Simulation summary

Sc2SbTe (R-3m), (11-20) face, 4.1 Å slab
functional: r2SCAN+SOC
remark: doubtful: it includes the strain energy of another functional's geometry
specific surface energy: 0.79 J/m^2

CaPtAl (P4/nmm), (100) surface, 8.4 Å film
functional: DFT-PBEsol
specific surface energy: 1.11 J/m^2

Ti2Al (Pnma), (1 0 0) face, 10.2 Å slab
functional: DFT-HSE06
remark: doubtful: it includes the strain energy of another functional's geometry
specific surface energy: 2.20 J/m^2

Ag2ClBr (Fmm2), (1 1 0) face, 8.1 Å slab
functional: DFT (LDA)
remark: doubtful: it includes the strain energy of another functional's geometry
specific surface energy: 0.21 J/m^2

Ca2BiF (P21/c), (110) surface, 10.6 Å film
functional: DFT-r2SCAN
specific surface energy: 0.67 J/m^2

Ca2Ti2SnO8 (C2/m), (1 1 0) face, 5.3 Å slab
functional: vdW-DF2
remark: doubtful: it includes the strain energy of another functional's geometry
specific surface energy: 0.80 J/m^2

BaAgP (P6_3/mmc), (11-20) face, 6.6 Å slab
functional: DFT-r2SCAN
specific surface energy: 0.87 J/m^2

Fe10Si (C2/m), (1 0 0) face, 9.9 Å slab
functional: DFT-r2SCAN
specific surface energy: 2.70 J/m^2

Ti3Ga (Pm-3m), (1 1 1) face, 6.9 Å slab
functional: WC
remark: doubtful: it includes the strain energy of another functional's geometry
specific surface energy: 2.18 J/m^2

Bi2Si2O7 (C2/m), (110) surface, 5.6 Å film
functional: DFT-HSE06
specific surface energy: 0.65 J/m^2

CaMg5P4 (P-3m1), (11-20) face, 6.3 Å slab
functional: DFT-PBEsol
specific surface energy: 1.02 J/m^2

UMoC2 (Pnma), (001) surface, 5.5 Å film
functional: DFT-HSE06
remark: doubtful: it includes the strain energy of another functional's geometry
specific surface energy: 3.25 J/m^2